DFT results

monoclinic BeZn2Te3 [#9]; DFT (PBEsol); largest normal-mode wavenumber at the simulation cell's Brillouin-zone center: 455.9 cm-1
In4N2AsSb [Pmm2]; vdW-DF; density of states within about 0.2 eV of the Fermi energy: 0.226 states/eV per atom
tetragonal Cd2SiTe4 [#121]; DFT (PBEsol) (remark: doubtful); direction-averaged hole mass mh (harmonic mean): 0.512 m_e
rocksalt lead selenide [#225], under biaxial strain of +1.2% in the (110) plane; HSE12; calculated min. direct gap: 0.976 eV; total energy per atom referenced to zero strain: 2.506 meV per atom; average of the two in-plane principal stresses (tension taken as positive): 1.126 GPa; vs experiment: unstrained PbSe (rocksalt, Fm-3m): smallest direct gap = 0.29 eV (300 K)